r2SCAN+rVV10 predicts that the reaction O-[C4H12NSi]* + MoCl5 → O-MoCl4* + [C4H12NSi]Cl at a full inhibitor layer of bis(dimethylamino)dimethylsilane (bound by SiMe2(NMe2)2 + H* → SiC4H12N* + C2H7N; 2.1 per nm²) on amorphous SiO2 with 4.1 OH/nm² (1.45 nm² cell) (remark: one patch of a glass that a learned potential made; the slab has a lower form) has a Bader partial charge on the reacting O atom in the transition-state structure of -1.57 e, a Bader partial charge on the reacting Si atom in the transition-state structure of 3.00 e, a Bader partial charge on the reacting Mo atom in the transition-state structure of 1.96 e and a Bader partial charge on the reacting Cl atom in the transition-state structure of -0.69 e.